{"formula": "La4YAu5", "sg": "P4/mmm", "xc": "BEEF-vdW", "remark": "doubtful: it includes the strain energy of another functional's geometry", "formation energy per atom [eV/atom]": -0.79}
{"formula": "paramontroseite vanadium dioxide (100) surface", "case": "film thickness 4.6 Å", "xc": "r2SCAN", "E_vac − E_F [eV]": 5.80, "lab value": "VO2 (P21/c): work function = 4.81 eV"}
{"formula": "BaAuO2 (11-20) surface", "sg": "No. 194", "case": "film thickness 6.3 Å", "xc": "r²SCAN+D3(BJ)", "surface energy [J/m²]": 0.53}
{"formula": "Ta4MoS3Se7", "sg": "Cm", "case": "P substituting for S (site 3 of 3), 1 in 9", "xc": "r²SCAN+D3(BJ)", "length of lattice vector a [Å]": 5.862, "unit-cell parameter b [Å]": 3.385, "unit-cell parameter c [Å]": 31.58, "mean dopant-site bond length (CN = 3) [Å]": 2.439, "change in average atomic volume [%]": -0.077}
{"formula": "La8Ir3", "sg": "No. 148", "xc": "BLYP", "remark": "doubtful: it includes the strain energy of another functional's geometry", "formation energy per atom [eV/atom]": -0.55}
{"formula": "NbCu2 (100) surface", "sg": "No. 139", "case": "film thickness 6.8 Å", "xc": "PBEsol", "surface energy [J/m²]": 2.35}
{"formula": "Sn6GeSi5", "sg": "No. 156", "case": "neutral vacant tin site (VSn) (site 3 of 6), calculated in a cell of 36 atoms", "xc": "r2SCAN", "average displacement of first-nearest-neighbor atoms away from the defect site [Å]": -0.541, "maximum host-atom displacement [Å]": 0.622}
{"formula": "TaRuCoZn", "sg": "F-43m", "case": "(110) surface, 4.2 Å film", "xc": "PBEsol", "remark": "doubtful", "DOS near E_F (about ±0.2 eV) [states/eV per atom]": 0.991}
{"formula": "MgB (11-20) surface", "sg": "No. 166", "case": "film thickness 9.4 Å", "xc": "WC", "remark": "doubtful", "DOS near E_F (about ±0.2 eV) [states/eV per atom]": 0.331}
{"formula": "CaLa2RuO6", "sg": "No. 14", "xc": "HSE12s", "remark": "doubtful", "calculated maximum bandgap in the neighbourhood of the Fermi energy [eV]": 2.506}
{"formula": "Sc10FeRu", "sg": "No. 2", "xc": "HISS", "DOS near E_F (about ±0.4 eV) [states/eV per atom]": 0.701, "formation energy referenced to the C2/m phases of Sc5Fe and Sc5Ru [meV/atom]": 1.425}
{"formula": "NbRhCo4", "sg": "F-43m", "case": "neutral Co vacancy, 24-atom cell", "xc": "HSE06", "DOS near E_F (about ±0.4 eV) [states/eV per atom]": 0.395, "spin polarization ratio near the Fermi energy [%]": -37.68, "M_tot per cell [μB]": 30.29, "maximum local spin moment [μB]": 2.182}
{"formula": "ordered HfSSe0.5Te0.5", "sg": "No. 1", "xc": "r²SCAN-L", "DOS near E_F (about ±0.4 eV) [states/eV per atom]": 0.149}
{"formula": "Rb2SrCr2O8", "sg": "R-3m", "xc": "HSE06", "formation energy per atom [eV/atom]": -2.01}
{"formula": "NaLiScSbS4", "sg": "P2/m", "xc": "LDA (VWN)", "electron effective mass [mₑ]": 0.75}
{"formula": "SnSbAs2", "sg": "No. 160", "case": "cadmium replacing antimony (CdSb), 1 of 7 replaced", "xc": "r²SCAN+rVV10+SOC", "remark": "doubtful: it includes the strain energy of another functional's geometry", "energy of substitution [eV]": -0.10}
{"formula": "tribarium silicate (Ba3SiO5)", "sg": "No. 140", "case": "sodium replacing barium (NaBa) (10-fold site), 1 of 12 replaced", "xc": "r2SCAN", "energy of substitution [eV]": 4.51}
{"formula": "TaAlSi", "sg": "P3212", "case": "(0001) surface, 11.2 Å film", "xc": "WC", "remark": "doubtful: it includes the strain energy of another functional's geometry", "surface energy [J/m²]": 2.19}
{"formula": "Mg2Cd3S4Te", "sg": "I-4m2", "case": "Au substituting for Cd (next to 4 S), 1 in 15", "xc": "r²SCAN+D3(BJ)", "remark": "doubtful: it includes the strain energy of another functional's geometry", "energy of substitution [eV]": 2.80}
{"formula": "Zr2Ni2GaSb", "sg": "I-42d", "xc": "PBEsol", "elastic stiffness coefficient c33 [GPa]": 253.6, "elastic stiffness coefficient c44 [GPa]": 74.93, "polycrystalline Poisson's ratio ν (Hill average)": 0.259, "longitudinal sound speed in the polycrystalline material [km/s]": 5.648, "aggregate shear-wave velocity V_S [km/s]": 3.222, "θ_D^el [K]": 409.6}
{"formula": "TaNbN", "sg": "No. 11", "xc": "vdW-DF3-opt1", "volume per atom [Å³/atom]": 13.4}
{"formula": "Mg2Hg3Zn2SbTe6", "sg": "No. 1", "case": "pair in the close arrangement", "xc": "PBEsol", "remark": "doubtful: the cells may differ in a second way, such as a distortion that only some of them made, so their differences needn't come from the stated change", "pair binding energy (negative = bound) [eV]": -0.275}
{"formula": "NiNbO4", "sg": "No. 12", "xc": "PBEsol", "DOS near E_F (about ±0.4 eV) [states/eV per atom]": 0.393, "G_H [GPa]": 58.82, "VRH-averaged elastic modulus E [GPa]": 158.6, "polycrystalline Poisson's ratio ν (Hill average)": 0.348, "longitudinal sound speed in the polycrystalline material [km/s]": 7.080, "aggregate shear-wave velocity V_S [km/s]": 3.418}
{"formula": "YGaF6", "sg": "No. 225", "case": "zirconium replacing yttrium (ZrY), 1 of 8 replaced", "xc": "r2SCAN", "M_tot per cell [μB]": 1, "maximum local spin moment [μB]": 0.569}